DFT results

When the loss of one H atom from adsorbed CH3CNHCH2 to the Ru(10-15) surface, leaving CH3CNHCH* and H* is calculated with optB88-vdW//rev-vdW-DF2 (remark: not checked against measurements), the reaction energy (each species adsorbed separately) is -0.21 eV.
We ran RPBE//rev-vdW-DF2 on the reaction MoCp(CO)2(NO)* → MoCp(CO)(NO)* + CO* on Mo(111) (remark: this method puts whole depositions too far uphill) and found that its reaction energy (each species adsorbed separately) is -0.59 eV.
We ran ωB97M-V//r2SCAN+rVV10 on the reaction O-H* + Hf(NMe2)4 → O-Hf(NMe2)3* + HNMe2 (Hf(NMe2)4 = tetrakis(dimethylamido)hafnium) at a full inhibitor layer of pivalic acid (bound by tBuCOOH + OH* → C5H9O2* + H2O; 2.8 per nm²), less one molecule per cell, on a-SiO2 (4.1 OH/nm²) (1.45 nm² of surface per supercell) (remark: not checked against measurements; one patch of a glass that a learned potential made; the slab has a lower form) and found that its reaction energy (from the separated reactants to the adsorbed products) is -2.35 eV and its reaction energy (from the separated reactants to the separated products) is -1.50 eV.
When the reaction [C6H6N]* + SiH2I2 → I* + [C6H6N]SiH2I at a full inhibitor layer of aniline (bound by aniline → C6H6N* + ½ H2; 5.4 per nm²), less one molecule per cell, on bare Cu(111) (1.48 nm² cell) is calculated with rev-vdW-DF2//r2SCAN+rVV10 (remark: not checked against measurements), the reaction energy (from the separated reactants to the adsorbed products) is -2.09 eV and the reaction energy (from the separated reactants to the separated products) is -1.55 eV.
We ran rev-vdW-DF2//r2SCAN+rVV10 on the reaction Cl* + H* → HCl(g) (recombinative desorption) at two top atoms that surface each other across a trough (Si-Cl and Si-H) on otherwise H-saturated Si(110) (slab model with a 1.25 nm² lateral cell) (remark: not checked against measurements) and found that its reaction energy (to the separated products) is 3.07 eV, its reaction energy (to the adsorbed products, before desorption) is 2.83 eV and its desorption energy of the gaseous product is 0.24 eV.
We ran RPBE//rev-vdW-DF2 on cyclo[CH(O)CHCHCHCH](ads) + O(ads) → cyclo[CCH(O)CHCHCH](ads) + OH(ads) on Rh(211) (remark: not checked against measurements) and found that its reaction energy (each species adsorbed separately) is 0.48 eV.